Simulation summary

- trigonal Mg4InPSe4 (P3m1, No. 156): r2SCAN+rVV10 formation energy -1.22 eV/atom